Simulation summary

tetragonal Ag₂BeGeTe₄ (I-42m, No. 121); MACE-MPA-0 (machine-learned potential); highest zone-centre vibration of the computed cell: 440.7 cm⁻¹
BaSrNi$_{2}$O$_{6}$ (Fm$\bar{3}$m); r2SCAN; highest zone-centre vibration of the computed cell: 435.6 cm⁻¹; largest spin moment on one atom: 1.007 μB